Q: What does PBEsol ΔSCF on r²SCAN+rVV10 geometries give for a C atom (in C4H10AlO; bonded to 3 H and C; one of 2 alike) of reacted AlMe2(OiPr) (split into C4H10AlO (on Co and Si) and CH3 (on Si)) on Si-terminated bare CoSi2(111) surface (outermost trilayer Si-Co-Si) (coverage 0.91 per nm²) (remark: not checked against measurements; other products may be lower; the hole is probably overscreened in this small cell)?
A: The core-level C 1s binding-energy shift (relative to C bonded to 3 H and C in gaseous AlMe2(OiPr), after adding the adsorbate-free surface's work function) is 0.08 eV.